Computed values

[ωB97M-V//ωB97X-D3(BJ)] the gas-phase dissociative electron attachment e⁻ + SeCl(OEt) → SeCl⁻ + OEt (remark: not checked against measurements; a structure keeps a stray imaginary mode): thermochemical threshold energy at 0 K = -0.14 eV
[RPBE on rescaled r2SCAN geometries] hafnium in #194, O bound to a monovacancy, O next to 5 Hf, including the vacancy's formation, O taken from O2 gas (remark: not checked against measurements; a site further from the vacancy may bind it more): solution energy (without zero-point energy) = -2.87 eV, solution energy (with zero-point energy from r2SCAN) = -2.84 eV
[transition-state theory on rev-vdW-DF2//r2SCAN+rVV10] amorphous SiO2 with 4.1 OH per nm², bis(cyclopentadienyl)ruthenium adsorbed on a full inhibitor layer of (dimethylamino)trimethylsilane (bound by SiMe3(NMe2) + H* → SiC3H9* + C2H7N; 2.8 per nm²), less one molecule per cell,, 1.45 nm² cell (remark: not checked against measurements; one patch of a glass that a learned potential made; the slab has a lower form; with estimated vibrations): Arrhenius activation energy of molecular desorption (250 °C) = 0.52 eV, log10 of the rate constant of molecular desorption in s⁻¹ (150 °C) = 10.0, log10 of the rate constant of molecular desorption in s⁻¹ (250 °C) = 11.3, log10 of the rate constant of molecular desorption in s⁻¹ (350 °C) = 12.1
[optB88-vdW//r2SCAN+rVV10] a-Al2O3 (7.2 OH/nm²), reaction O-H* + MoCl5 → O-MoCl4* + HCl at a full inhibitor layer of hexanethiol (bound by HexSH + OH* → C6H13S* + H2O; 4.5 per nm²), less one molecule per cell,, 1.11 nm² cell (remark: not checked against measurements; one patch of a glass that a learned potential made; the slab has a lower form): transition-state energy (relative to the separated reactants) = 0.52 eV, activation barrier (from the adsorbed state) = 1.57 eV, shift of the transition-state energy by the inhibitor (inhibited less uninhibited surface, each at its best site) = 1.75 eV, reaction energy (from the separated reactants to the adsorbed products) = -0.48 eV, reaction energy (from the separated reactants to the separated products) = -0.11 eV
[PBEsol ΔSCF on HSE06 geometries] amorphous SiO2 with an orthorhombic Hf0.5Zr0.5O2(100) overlayer, O atom (bonded to 1 Si at 1.69 Å, 1 Zr at 2.09 Å and 1 Hf at 2.10 Å; 0.1 Å into the orthorhombic Hf0.5Zr0.5O2 from the interface) in a stack (remark: atoms' shifts narrowly missed their lab check; one small model of the interface; the alloy is an ordered stand-in): core-level O 1s binding-energy shift (relative to the mean line inside the orthorhombic Hf0.5Zr0.5O2) = 0.71 eV, initial-state part of the O 1s shift (relative to the mean line inside the orthorhombic Hf0.5Zr0.5O2) = 0.09 eV, final-state (screening) part of the O 1s shift (relative to the mean line inside the orthorhombic Hf0.5Zr0.5O2) = 0.62 eV
[DFT-r2SCAN] a-InGaZnO4 (low density, 5.24 g/cc), O atom (bonded to 1 In, 1 Ga and 1 Zn; 2.75 Å from the defect) at an O vacancy holding one H (charge -1; as H on metal; the missing O was bonded to 1 In, 1 Ga and 1 Zn; nearest metals Ga at 1.8 Å, Zn at 2.1 Å, In at 2.3 Å, Zn at 2.9 Å and Zn at 3.2 Å) (remark: such values missed their lab check; a learned potential made the glass; it may ionize in a larger cell; metals trap two of the electrons, and in HSE06 such forms are almost never as stable as charge +1): quadrupole coupling C_Q of ¹⁷O = 5.00 MHz, field-gradient asymmetry η = 0.40
[harmonic transition-state theory on optB88-vdW//rev-vdW-DF2] the reaction SiFN(CH3)2* → SiN(CH3)2* + F* on Si-terminated NbSi2(10-12) (remark: the same calculation in rev-vdW-DF2 missed its lab check on barriers): log10 of the forward rate constant in s⁻¹ (200 °C) = 4.6, log10 of the forward rate constant in s⁻¹ (300 °C) = 6.3, log10 of the forward rate constant in s⁻¹ (400 °C) = 7.4, log10 of the backward rate constant in s⁻¹ (300 °C, per site at unit coverages) = 5.3
[r2SCAN with half a core hole] amorphous ternary oxide containing indium and gallium in a mole ratio of 3 to 1, O atom (neighbours Ga at 1.86 Å (which has 4 O), In at 2.09 Å (6 O), In at 2.15 Å (6 O); 3.41 Å from the defect) at an O vacancy (charge +2; the missing O was bonded to 3 In and 1 Ga; nearest metals In at 2.4 Å, In at 2.4 Å, In at 2.7 Å, Ga at 3.0 Å and Ga at 3.5 Å) (remark: such values missed their lab check; a learned potential made the glass; includes a lasting rearrangement of the glass): shift of the onset of the O K-edge absorption (relative to the same atom without the defect) = -0.33 eV, shift of the centroid of the O K-edge absorption (relative to the same atom without the defect) = 0.22 eV
[r2SCAN+rVV10] GaEt3 adsorbed on β-Si3N4(0001) with 6.0 F and 6.0 NH per nm², coverage 0.67 per nm², intact (remark: not checked against measurements): adsorption energy (negative if bound) = -0.77 eV
[transition-state theory on rev-vdW-DF2//r2SCAN+rVV10] (2×1)-reconstructed Si(100) carrying one F on every dimer atom, etch step F2(g) → F (on a further Si) + F (on its neighbour Ge and a further Si), with the surface's Ge-Si parted (the first reaction of F2 near the Si-Ge back bond of (*Ge)(*Si)SiF2; once the site has reacted with 1 F2; Ge in place of one of the site's Si neighbours), 1.18 nm² cell (remark: r2SCAN+rVV10 missed its lab check on barriers; another bond may react more easily; the saddle may be that of another motion): log10 of the rate of crossing the barrier in s⁻¹ (from the gas at 1 Torr, per free site, 25 °C) = 4.1, log10 of the rate of crossing the barrier in s⁻¹ (from the gas at 1 Torr, per free site, 250 °C) = 3.9, log10 of the rate of crossing the barrier in s⁻¹ (from the gas at 1 Torr, per free site, 600 °C) = 3.9
[DFT-r2SCAN] amorphous W50Si20N30, without spin, neighbours within 0.45 Å of the summed covalent radii (remark: a learned potential made the glass): mean number of Si neighbours of N = 0.43, mean number of W neighbours of N = 4.01, mean number of N neighbours of Si = 0.65, mean number of Si neighbours of Si = 0.73, mean number of W neighbours of Si = 6.41, mean number of N neighbours of W = 2.41
[r2SCAN on PBEsol geometries] ruthenium aluminide in #221, randomly distributed Ru vacancies, 11.8 per 100 lattice sites, or 24% of the Ru sites: density of states at the Fermi level = 0.61 states/(eV atom)
[scalar-relativistic CCSD(T)] phosphorus–vanadium neutral-atom pair in isolation, lowest electronic state found, relative to the separate atoms (remark: not checked against measurements): interaction energy (0.15 Å apart) = 11776.8 eV, interaction energy (0.2 Å apart) = 6745.2 eV, interaction energy (0.25 Å apart) = 4307.3 eV, interaction energy (0.3 Å apart) = 2895.7 eV, interaction energy (0.35 Å apart) = 1967.2 eV, interaction energy (0.4 Å apart) = 1380.3 eV
[ωB97M-V//ωB97X-D3(BJ)] gas-phase dissociative electron attachment e⁻ + In(allyl)Me → In(allyl)⁻ + CH3 (remark: not checked against measurements): thermochemical threshold energy at 0 K = 0.71 eV
[DFT-PBEsol] polar orthorhombic (Pca21) HfO2 with Ce on 12.5% of the cation sites, (001) film at 0% biaxial strain, one quasi-random Hf28Ce4O64 cell, single domain, axis 1 the long one and 3 along the polarization as counted from fluorite (remark: not checked against measurements): elastic constant C44 = 84 GPa, elastic constant C55 = 80 GPa, elastic constant C66 = 116 GPa
[PBEsol + Boltzmann transport with a constant mean free path] La3 Sb5 Ti1 in #193, r2SCAN structure (remark: not checked against measurements; without dispersion, so weakly bound layers or chains may lie too far apart): transverse orbital magnetoresistance Δρ/ρ (averaged over three axes, with field times mean free path at 100 T nm) = 3.4 %, transverse orbital magnetoresistance Δρ/ρ (averaged over three axes, with field times mean free path at 1000 T nm) = 57 %, longitudinal orbital magnetoresistance Δρ/ρ (averaged over three axes, with field times mean free path at 100 T nm) = 2.3 %, longitudinal orbital magnetoresistance Δρ/ρ (averaged over three axes, with field times mean free path at 1000 T nm) = 32 %